First-principles data

Ba2V2O7 [P-1], neutral V vacancy / r2SCAN+U / change of the net moment by a vacancy: 1 μB
UFe2Si2 [I4/mmm], nonmagnetic calculation / r2SCAN / bulk modulus: 197 GPa
Ni<sub>2</sub>CuIn (311) [#225], spin-paired calculation / r2SCAN / surface energy: 1.7 J/m2
Sc<sub>2</sub>In<sub>2</sub>S [#166] / r2SCAN / bulk modulus: 68 GPa
Gd<sub>3</sub>NCl<sub>6</sub> [#2] / r2SCAN / shear modulus: 21 GPa / Young's modulus: 53 GPa
Ca<sub>2</sub>Au<sub>9</sub>Zn<sub>3</sub> [#21], neutral point defect V<sub>Zn</sub> / r2SCAN / change of the net moment by a vacancy: 0.00 μB
CoAu<sub>2</sub>O<sub>5</sub> [#2] / r2SCAN / density: 7.79 g/cm³ / energy above competing phases: 248 meV/atom / cohesive energy: 3.49 eV/atom / states at Fermi level: 0.11 per eV per atom
Mg3Nb2O8 [C2/c] / r2SCAN / calculated least direct gap: 4.46 eV
CuIn<sub>2</sub>AsS<sub>2</sub> [#119] / r2SCAN+rVV10 / density: 5.15 g/cm³ / energy above competing phases: 33 meV/atom / cohesive energy: 3.62 eV/atom
Li<sub>4</sub>OCl<sub>2</sub> [#139] / r2SCAN / density: 2.06 g/cm³ / energy above competing phases: 14 meV/atom / cohesive energy: 3.70 eV/atom
Lu<sub>2</sub>ZrO<sub>5</sub> [#15], neutral point defect V<sub>O</sub> / HSE06 / change of the net moment by a vacancy: 0.00 μB
Mn<sub>2</sub>Fe<sub>3</sub>Ga<sub>3</sub> [#12] / r2SCAN / largest atomic moment: 3.33 μB / magnetisation: 0.30 T / size of the spin polarisation at Fermi level: 20 % / lead of parallel spins over the best other order: -14 meV per magnetic atom